{"formula": "Bi-doped 4H-SiC (P6₃mc, 3.0×10²¹ cm⁻³, 6.25% of C sites substituted)", "case": "neutral impurity under periodic boundary conditions, hexagonal-layer site surrounded by 4 Si, site-symmetry group 3m, cell held at the undoped r2SCAN lattice, without spin-orbit coupling", "xc": "r2SCAN", "remark": "not checked against measurements; another form is close in energy, and other methods may prefer it; the valence band edge is ill-defined", "doping-induced energy shift of the lowest VBM sublevel, majority spin [eV]": -0.390, "spectral weight (SW) of the lowest-energy majority-spin level arising from VBM splitting [%]": 67, "dopant-induced shift ΔE of the second-lowest sublevel of the majority-spin valence-band edge [eV]": 2.197, "spectral weight of the second-lowest-energy component of the split valence band maximum in the majority-spin channel [%]": 18}
{"formula": "ZnO (P63mc) with Hf on 6.25% of the Zn sites (2.6×10²¹ cm⁻³)", "case": "periodic array of neutral dopants, at the undoped r2SCAN lattice, no spin-orbit coupling", "xc": "LAK on r2SCAN geometries", "remark": "not checked against measurements", "energy of the lowest VBM-derived level in the doped crystal relative to the undoped VBM [eV]": -0.629, "lowest-sublevel spectral weight of the split valence band edge Ev [%]": 10, "doping-induced shift of the second-lowest sublevel of the split valence band edge [eV]": 0.045, "weight of the second-lowest split VBM level in the spectral function [%]": 67}
{"formula": "3C-SiC (F-43m) with In on 3.12% of the Si sites (1.5×10²¹ cm⁻³)", "case": "periodic array of neutral dopants, at the undoped r2SCAN lattice, no spin-orbit coupling", "xc": "HSE06 on r2SCAN geometries", "remark": "not checked against measurements; its carriers are neither clearly free nor bound; the valence band edge is ill-defined", "change in energy with doping of the lowest level split from the top of the valence band, for minority spin [eV]": -0.372, "spectral weight of the lowest-lying minority-spin level derived from the valence-band edge [%]": 39, "doping-induced energy shift of the second-lowest VBM sublevel, minority spin [eV]": 0.393, "minority-spin spectral weight of the second-lowest level of the split valence band edge [%]": 57}
{"formula": "Te-doped GaN (P63mc, 2.08% of N sites substituted, 9.2×10²⁰ cm⁻³)", "case": "periodic dopants in charge state q = 0, undoped lattice parameters from r2SCAN, w/o SOC", "xc": "TASK on r2SCAN geometries", "remark": "not checked against measurements", "energy of the lowest VBM-derived level in the doped crystal relative to the undoped VBM [eV]": -0.366, "lowest-sublevel spectral weight of the split valence band edge Ev [%]": 14, "doping-induced shift of the second-lowest sublevel of the split valence band edge [eV]": 0.092, "weight of the second-lowest split VBM level in the spectral function [%]": 81}
{"formula": "3C polytype of SiC (F-43m) with aluminum substituting for 3.7% of the silicon at a dopant density of 1.8×10²¹ cm⁻³", "case": "periodic dopants in charge state q = 0, undoped lattice parameters from r2SCAN, w/o SOC", "xc": "r2SCAN", "remark": "not checked against measurements", "energy of the lowest VBM-derived level in the doped crystal relative to the undoped VBM [eV]": -0.438, "lowest-sublevel spectral weight of the split valence band edge Ev [%]": 12, "doping-induced shift of the second-lowest sublevel of the split valence band edge [eV]": 0.130, "weight of the second-lowest split VBM level in the spectral function [%]": 87}
{"formula": "N-doped 2H-WS₂ (P63/mmc, 6.25% of S sites substituted, 2.3×10²¹ cm⁻³)", "case": "bulk layered structure, periodically repeated neutral impurities, r2SCAN+rVV10 lattice of the pure host, spin-orbit coupling not included", "xc": "r2SCAN on r2SCAN+rVV10 geometries", "remark": "not checked against measurements; its carriers are neither clearly free nor bound; the valence band edge is ill-defined", "energy of the lowest VBM-derived level in the doped crystal relative to the undoped VBM [eV]": -0.541, "lowest-sublevel spectral weight of the split valence band edge Ev [%]": 40, "doping-induced shift of the second-lowest sublevel of the split valence band edge [eV]": 0.770, "weight of the second-lowest split VBM level in the spectral function [%]": 52}
{"formula": "Al-doped 4H-SiC (P6₃mc, 3.0×10²¹ cm⁻³, 6.25% of C sites substituted)", "case": "neutral impurity under periodic boundary conditions, hexagonal-layer site surrounded by 4 Si, site-symmetry group 3m, cell held at the undoped r2SCAN lattice, without spin-orbit coupling", "xc": "TASK on r2SCAN geometries", "remark": "not checked against measurements; another form is close in energy, and other methods may prefer it", "doping-induced energy shift of the lowest VBM sublevel, majority spin [eV]": -0.282, "spectral weight (SW) of the lowest-energy majority-spin level arising from VBM splitting [%]": 70, "dopant-induced shift ΔE of the second-lowest sublevel of the majority-spin valence-band edge [eV]": 2.572, "spectral weight of the second-lowest-energy component of the split valence band maximum in the majority-spin channel [%]": 14}
{"formula": "heavily cerium-doped β-Ga₂O₃ (C2/m) with dopants occupying 8.33% of the gallium sites (3.2×10²¹ atoms/cm³)", "case": "charge-neutral periodic doping, site bonded to 6 oxygen atoms, cell fixed to the undoped r2SCAN lattice, no spin-orbit interaction", "xc": "TASK on r2SCAN geometries", "remark": "not checked against measurements; dopant states pin the Fermi level, so the carrier count is an estimate; the valence band edge is ill-defined", "doping-induced energy shift of the lowest VBM sublevel, majority spin [eV]": -0.100, "spectral weight (SW) of the lowest-energy majority-spin level arising from VBM splitting [%]": 42, "dopant-induced shift ΔE of the second-lowest sublevel of the majority-spin valence-band edge [eV]": -0.044, "spectral weight of the second-lowest-energy component of the split valence band maximum in the majority-spin channel [%]": 35}
{"formula": "β-Ga2O3 (C2/m) with S on 5.56% of the O sites (3.2×10²¹ cm⁻³)", "case": "periodic array of neutral dopants, site beside 3 Ga (1 of them tetrahedral), at the undoped r2SCAN lattice, no spin-orbit coupling", "xc": "HSE06 on r2SCAN geometries", "remark": "not checked against measurements; the valence band edge is ill-defined", "energy of the lowest VBM-derived level in the doped crystal relative to the undoped VBM [eV]": -0.234, "lowest-sublevel spectral weight of the split valence band edge Ev [%]": 55, "doping-induced shift of the second-lowest sublevel of the split valence band edge [eV]": 0.873, "weight of the second-lowest split VBM level in the spectral function [%]": 30}
{"formula": "4H-SiC (P63mc) with Ga on 2.78% of the C sites (1.3×10²¹ cm⁻³)", "case": "periodic array of neutral dopants, site beside 4 Si (hexagonal), at the undoped r2SCAN lattice, site symmetry 3m, no spin-orbit coupling", "xc": "LAK on r2SCAN geometries", "remark": "not checked against measurements; another form is close in energy, and other methods may prefer it; the valence band edge is ill-defined", "doping-induced energy shift of the lowest VBM sublevel, majority spin [eV]": -0.193, "spectral weight (SW) of the lowest-energy majority-spin level arising from VBM splitting [%]": 75, "dopant-induced shift ΔE of the second-lowest sublevel of the majority-spin valence-band edge [eV]": 1.286, "spectral weight of the second-lowest-energy component of the split valence band maximum in the majority-spin channel [%]": 19}
{"formula": "Ge-substituted GaN (P63mc, N-site dopant fraction 2.78%, dopant concentration 1.2×10²¹ cm⁻³)", "case": "periodic dopants in charge state q = 0, undoped lattice parameters from r2SCAN, w/o SOC", "xc": "r2SCAN", "remark": "not checked against measurements; the valence band edge is ill-defined", "doping-induced energy shift of the lowest VBM sublevel, majority spin [eV]": -0.132, "spectral weight (SW) of the lowest-energy majority-spin level arising from VBM splitting [%]": 75, "dopant-induced shift ΔE of the second-lowest sublevel of the majority-spin valence-band edge [eV]": 1.064, "spectral weight of the second-lowest-energy component of the split valence band maximum in the majority-spin channel [%]": 18}
{"formula": "Ge-doped 4H-SiC (P6₃mc, 3.0×10²¹ cm⁻³, 6.25% of C sites substituted)", "case": "neutral impurity under periodic boundary conditions, hexagonal-layer site surrounded by 4 Si, site-symmetry group 3m, cell held at the undoped r2SCAN lattice, without spin-orbit coupling", "xc": "LAK on r2SCAN geometries", "remark": "not checked against measurements; another form is close in energy, and other methods may prefer it; the valence band edge is ill-defined", "energy of the lowest VBM-derived level in the doped crystal relative to the undoped VBM [eV]": -0.324, "lowest-sublevel spectral weight of the split valence band edge Ev [%]": 63, "doping-induced shift of the second-lowest sublevel of the split valence band edge [eV]": 1.563, "weight of the second-lowest split VBM level in the spectral function [%]": 29}